When RhIr5 (P4/mmm) is calculated with r2SCAN, the interband ε2 (3 eV) is 17 and the interband ε2 (5 eV) is 5.5.

When CuGe₂SiAs₄ (Fmm2, No. 42) is calculated with r2SCAN, the interband ε2 (3 eV) is 15 and the interband ε2 (5 eV) is 12.

When T2-Nb₅SiB₂ is calculated with r2SCAN, the interband ε2 (3 eV) is 17 and the interband ε2 (5 eV) is 13.

We ran r2SCAN on Hf₂Zr₆Pd₃Ag (P4/mmm, No. 123) and found that its interband ε2 (0.5 eV) is 38, its interband ε2 (0.75 eV) is 45, its interband ε2 (1 eV) is 40, its interband ε2 (1.25 eV) is 27, its interband ε2 (1.5 eV) is 30 and its interband ε2 (2 eV) is 29.

We ran r2SCAN on Ti2Rh5Ge (Pbam) and found that its interband ε2 (0.5 eV) is 39, its interband ε2 (0.75 eV) is 32, its interband ε2 (1 eV) is 35, its interband ε2 (1.25 eV) is 29, its interband ε2 (1.5 eV) is 28 and its interband ε2 (2 eV) is 34.

When Zr₂PdGa (Amm2, No. 38) is calculated with r2SCAN, the interband ε2 (3 eV) is 13 and the interband ε2 (5 eV) is 8.8.

When SrZn₂Ge₂ (I4/mmm, No. 139) is calculated with r2SCAN, the interband ε2 (0.5 eV) is 36, the interband ε2 (0.75 eV) is 24, the interband ε2 (1 eV) is 21, the interband ε2 (1.25 eV) is 13, the interband ε2 (1.5 eV) is 11 and the interband ε2 (2 eV) is 8.0.

When Zr₂RuSi₂ (C2/m, No. 12) is calculated with r2SCAN, the interband ε2 (0.5 eV) is 42, the interband ε2 (0.75 eV) is 43, the interband ε2 (1 eV) is 30, the interband ε2 (1.25 eV) is 25, the interband ε2 (1.5 eV) is 19 and the interband ε2 (2 eV) is 20.

We ran r2SCAN on Mg₂PdSn (P4/mmm, No. 123) and found that its interband ε2 (0.5 eV) is 32, its interband ε2 (0.75 eV) is 42, its interband ε2 (1 eV) is 50, its interband ε2 (1.25 eV) is 48, its interband ε2 (1.5 eV) is 28 and its interband ε2 (2 eV) is 8.5.

When Ti₃Pd₅ (Ibam, No. 72) is calculated with r2SCAN, the interband ε2 (3 eV) is 20 and the interband ε2 (5 eV) is 10.

We ran r2SCAN on Mg₂Pd₄BiSb (R3̄m, No. 166) and found that its interband ε2 (0.5 eV) is 54, its interband ε2 (0.75 eV) is 23, its interband ε2 (1 eV) is 14, its interband ε2 (1.25 eV) is 12, its interband ε2 (1.5 eV) is 12 and its interband ε2 (2 eV) is 18.

When Y3Zn4Ga2 (C2/m) is calculated with r2SCAN, the interband ε2 (3 eV) is 8.8 and the interband ε2 (5 eV) is 9.8.